Simulation summary

reaction MoHCp(CO)3(g) + 5/2 N2H4(g) → Mo(s) + 5 HCN(g) + 3 CO(g) + 11/2 H2(g) | r2SCAN+rVV10//rev-vdW-DF2 (remark: this method missed its lab check, putting depositions too far uphill) | electronic energy of reaction 9.11 eV | reaction free energy at 200 °C with each gas at 1 bar 0.76 eV | reaction free energy at 300 °C with each gas at 1 bar -0.65 eV | reaction free energy at 400 °C with each gas at 1 bar -2.07 eV
reaction 3 MoH2Cp2(g) + 1/2 Si2H6(g) → Mo3Si(s) + 6 CpH(g) + 3/2 H2(g) | rev-vdW-DF2 (remark: this method missed its lab check, putting depositions too far uphill) | electronic energy of reaction -0.87 eV | reaction free energy at 200 °C with each gas at 1 bar -3.74 eV | reaction free energy at 300 °C with each gas at 1 bar -4.37 eV | reaction free energy at 400 °C with each gas at 1 bar -4.99 eV
reaction Ir(acac)3(g) + 9/2 CH3CH(CH3)OH(g) → Ir(s) + 9/2 CH3C(CH3)O(g) + 6 CH3CHO(g) + 3/2 C2H4(g), acac: acetylacetonate | rev-vdW-DF2 (remark: this method missed its lab check, putting depositions too far uphill) | electronic energy of reaction 4.85 eV | reaction free energy at 200 °C with each gas at 1 bar -1.90 eV | reaction free energy at 300 °C with each gas at 1 bar -3.13 eV | reaction free energy at 400 °C with each gas at 1 bar -4.35 eV
the reaction 1/2 [NiCl2]2(g) + 3 SiH3N(CH3)2(g) → NiSi2(s) + 3 CH3NCH2(g) + SiCl2(g) + 6 H2(g) | optB88-vdW//rev-vdW-DF2 (remark: this method missed its lab check, putting depositions too far uphill) | electronic energy of reaction 2.30 eV | reaction free energy at 200 °C with each gas at 1 bar -2.14 eV | reaction free energy at 300 °C with each gas at 1 bar -2.91 eV | reaction free energy at 400 °C with each gas at 1 bar -3.69 eV
reaction IrH(PF3)4(g) + SiH3N(CH3)2(g) → IrSi(s) + HN(CH3)2(g) + 4 PF3(g) + 3/2 H2(g) | optB88-vdW//rev-vdW-DF2 (remark: this method missed its lab check, putting depositions too far uphill) | electronic energy of reaction 0.89 eV | reaction free energy at 200 °C with each gas at 1 bar -2.49 eV | reaction free energy at 300 °C with each gas at 1 bar -3.13 eV | reaction free energy at 400 °C with each gas at 1 bar -3.77 eV
reaction Rh(acac)(cod)(g) + 25/2 H2(g) → Rh(s) + 2 CO(g) + 11 CH4(g), acac: acetylacetonate, cod: 1,5-cyclooctadiene | RPBE//rev-vdW-DF2 (remark: this method missed its lab check, putting depositions too far uphill) | electronic energy of reaction -10.23 eV | reaction free energy at 200 °C with each gas at 1 bar -9.70 eV | reaction free energy at 300 °C with each gas at 1 bar -9.90 eV | reaction free energy at 400 °C with each gas at 1 bar -10.05 eV
the reaction Co(tmeda)Cl2(g) + Si3H8(g) → CoSi2(s) + tmeda(g) + SiCl2(g) + 4 H2(g), tmeda: tetramethylethylenediamine | rev-vdW-DF2 (remark: this method missed its lab check, putting depositions too far uphill) | electronic energy of reaction -1.56 eV | reaction free energy at 200 °C with each gas at 1 bar -3.92 eV | reaction free energy at 300 °C with each gas at 1 bar -4.35 eV | reaction free energy at 400 °C with each gas at 1 bar -4.78 eV
the reaction Ti(N(CH3)2)2Cl2(g) + 2 SiH3CH3(g) → TiSi2(s) + 2 CH3NCH2(g) + 2 H2(g) + 2 CH4(g) + 2 HCl(g) | optB88-vdW//rev-vdW-DF2 (remark: this method missed its lab check, putting depositions too far uphill) | electronic energy of reaction 4.18 eV | reaction free energy at 200 °C with each gas at 1 bar 1.01 eV | reaction free energy at 300 °C with each gas at 1 bar 0.42 eV | reaction free energy at 400 °C with each gas at 1 bar -0.17 eV
reaction Ni(Me-amd)2(g) + 3 SiH2Cl2(g) → NiSi(s) + 2 CH3NC(CH3)NCH2(g) + 2 SiHCl3(g) + 3 H2(g), Me-amd: N,N'-dimethylacetamidinate | r2SCAN+rVV10//rev-vdW-DF2 (remark: this method missed its lab check, putting depositions too far uphill) | electronic energy of reaction 0.91 eV | reaction free energy at 200 °C with each gas at 1 bar -1.21 eV | reaction free energy at 300 °C with each gas at 1 bar -1.57 eV | reaction free energy at 400 °C with each gas at 1 bar -1.94 eV
the reaction MoI4(g) + 3 SiH3N(CH3)2(g) → MoSi2(s) + SiI4(g) + 3 CH3NCH2(g) + 6 H2(g) | r2SCAN+rVV10//rev-vdW-DF2 (remark: this method missed its lab check, putting depositions too far uphill) | electronic energy of reaction 1.66 eV | reaction free energy at 200 °C with each gas at 1 bar -2.25 eV | reaction free energy at 300 °C with each gas at 1 bar -2.92 eV | reaction free energy at 400 °C with each gas at 1 bar -3.60 eV
reaction Ru(CH2CHCH2)2(cod)(g) + 9 H2(g) → Ru(s) + 4 C2H4(g) + 6 CH4(g), cod: 1,5-cyclooctadiene | optB88-vdW//rev-vdW-DF2 (remark: this method missed its lab check, putting depositions too far uphill) | electronic energy of reaction -5.23 eV | reaction free energy at 200 °C with each gas at 1 bar -5.62 eV | reaction free energy at 300 °C with each gas at 1 bar -5.91 eV | reaction free energy at 400 °C with each gas at 1 bar -6.17 eV
the reaction TaBr5(g) + 9 SiH3Cl(g) → TaSi2(s) + 5/2 SiBr2(g) + 9/2 SiCl2(g) + 27/2 H2(g) | rev-vdW-DF2 (remark: this method missed its lab check, putting depositions too far uphill) | electronic energy of reaction 7.49 eV | reaction free energy at 200 °C with each gas at 1 bar 0.53 eV | reaction free energy at 300 °C with each gas at 1 bar -0.76 eV | reaction free energy at 400 °C with each gas at 1 bar -2.07 eV
reaction Ta(CH3)3Cl2(g) + 5 Al(CH3)3(g) → Al3Ta(s) + 3/2 Al(CH3)2Cl(g) + 1/2 AlCl(g) + 15 CH3(g) | optB88-vdW//rev-vdW-DF2 (remark: this method missed its lab check, putting depositions too far uphill) | electronic energy of reaction 25.17 eV | reaction free energy at 200 °C with each gas at 1 bar 16.95 eV | reaction free energy at 300 °C with each gas at 1 bar 15.50 eV | reaction free energy at 400 °C with each gas at 1 bar 14.07 eV
reaction IrH(PF3)4(g) → 1/3 Ir2P(s) + 1/3 Ir(s) + 11/3 PF3(g) + HF(g) | rev-vdW-DF2 (remark: this method missed its lab check, putting depositions too far uphill) | electronic energy of reaction 2.05 eV | reaction free energy at 200 °C with each gas at 1 bar -0.89 eV | reaction free energy at 300 °C with each gas at 1 bar -1.46 eV | reaction free energy at 400 °C with each gas at 1 bar -2.01 eV
reaction 4 Al3Ti(s) + TiCpCl3(g) → 5 TiC(s) + 11 Al(s) + 1/2 [AlCl3]2(g) + 5/2 H2(g) | RPBE//rev-vdW-DF2 (remark: this method missed its lab check, putting depositions too far uphill) | electronic energy of reaction -0.78 eV | reaction free energy at 200 °C with each gas at 1 bar -2.63 eV | reaction free energy at 300 °C with each gas at 1 bar -2.88 eV | reaction free energy at 400 °C with each gas at 1 bar -3.12 eV
reaction Al(C2H5)3(g) + 1/3 [CuI]3(g) → Cu(s) + Al(C2H5)2I(g) + 1/2 C2H4(g) + 1/2 C2H6(g) | rev-vdW-DF2 (remark: this method missed its lab check, putting depositions too far uphill) | electronic energy of reaction -0.94 eV | reaction free energy at 200 °C with each gas at 1 bar -1.31 eV | reaction free energy at 300 °C with each gas at 1 bar -1.39 eV | reaction free energy at 400 °C with each gas at 1 bar -1.47 eV
the reaction Sc(Me-amd)3(g) + 2 [AlCl3]2(g) + 4 H2(g) → Al3Sc(s) + Al(Me-amd)Cl2(g) + 2 CH3CHNCH3(g) + 2 HCN(g) + 10 HCl(g), Me-amd: N,N'-dimethylacetamidinate | r2SCAN+rVV10//rev-vdW-DF2 (remark: this method missed its lab check, putting depositions too far uphill) | electronic energy of reaction 18.17 eV | reaction free energy at 200 °C with each gas at 1 bar 11.93 eV | reaction free energy at 300 °C with each gas at 1 bar 10.73 eV | reaction free energy at 400 °C with each gas at 1 bar 9.55 eV
the reaction Ru(acac)2(CO)2(g) + 1/3 Si3H8(g) → RuSi(s) + 2 CH3CHO(g) + 2 C2H4(g) + 4 CO(g) + 1/3 H2(g), acac: acetylacetonate | optB88-vdW//rev-vdW-DF2 (remark: this method missed its lab check, putting depositions too far uphill) | electronic energy of reaction 5.14 eV | reaction free energy at 200 °C with each gas at 1 bar -0.53 eV | reaction free energy at 300 °C with each gas at 1 bar -1.61 eV | reaction free energy at 400 °C with each gas at 1 bar -2.68 eV
the reaction Co(CH2CHCH2)(CO)3(g) → Co(s) + C2H4(g) + 1/2 C2H2(g) + 3 CO(g) | RPBE//rev-vdW-DF2 (remark: this method missed its lab check, putting depositions too far uphill) | electronic energy of reaction 3.23 eV | reaction free energy at 200 °C with each gas at 1 bar 0.53 eV | reaction free energy at 300 °C with each gas at 1 bar 0.02 eV | reaction free energy at 400 °C with each gas at 1 bar -0.48 eV
reaction 3 RhSi(s) + RhH(PF3)4(g) → 4/3 Rh2P(s) + 4/3 RhP2(s) + 3 SiF4(g) + 1/2 H2(g) | RPBE//rev-vdW-DF2 (remark: this method missed its lab check, putting depositions too far uphill) | electronic energy of reaction -8.40 eV | reaction free energy at 200 °C with each gas at 1 bar -9.88 eV | reaction free energy at 300 °C with each gas at 1 bar -10.16 eV | reaction free energy at 400 °C with each gas at 1 bar -10.43 eV
the reaction 3 CoSi2(s) + [CoCl2]2(g) → 5 CoSi(s) + SiCl4(g) | optB88-vdW//rev-vdW-DF2 (remark: this method missed its lab check, putting depositions too far uphill) | electronic energy of reaction -5.68 eV | reaction free energy at 200 °C with each gas at 1 bar -5.19 eV | reaction free energy at 300 °C with each gas at 1 bar -5.10 eV | reaction free energy at 400 °C with each gas at 1 bar -5.00 eV
the reaction CoH(PF3)4(g) + 2 SiHCl3(g) → CoSi(s) + SiCl4(g) + 4 PF3(g) + 1/2 H2(g) + 2 HCl(g) | r2SCAN+rVV10//rev-vdW-DF2 (remark: this method missed its lab check, putting depositions too far uphill) | electronic energy of reaction 3.40 eV | reaction free energy at 200 °C with each gas at 1 bar -0.04 eV | reaction free energy at 300 °C with each gas at 1 bar -0.69 eV | reaction free energy at 400 °C with each gas at 1 bar -1.33 eV
reaction of gaseous PtF₆ with 5/4 Si₂H₆(g) to give solid PtSi, 3/2 SiF₄(g) and 15/4 H₂(g) | r2SCAN+rVV10//rev-vdW-DF2 (remark: this method missed its lab check, putting depositions too far uphill) | electronic energy of reaction -18.78 eV | reaction free energy at 200 °C with each gas at 1 bar -20.25 eV | reaction free energy at 300 °C with each gas at 1 bar -20.53 eV | reaction free energy at 400 °C with each gas at 1 bar -20.82 eV
reaction 20 CoSi2(s) + Co(iPr-amd)2(g) → Si3N4(s) + 21 CoSi(s) + 16 SiC(s) + 17 H2(g), iPr-amd: N,N'-diisopropylacetamidinate | RPBE//rev-vdW-DF2 (remark: this method missed its lab check, putting depositions too far uphill) | electronic energy of reaction -4.65 eV | reaction free energy at 200 °C with each gas at 1 bar -15.94 eV | reaction free energy at 300 °C with each gas at 1 bar -17.53 eV | reaction free energy at 400 °C with each gas at 1 bar -19.12 eV